First-principles data

formula; symmetry; theory; remark; alloy formation enthalpy from the C2/m parent compounds RbSc5Te8 and RbSc5Se8 [meV/atom]
RbSc5Te4Se4; Cm, #8; hybrid DFT (HSE06); doubtful: it includes the strain energy of another functional's geometry; 13.98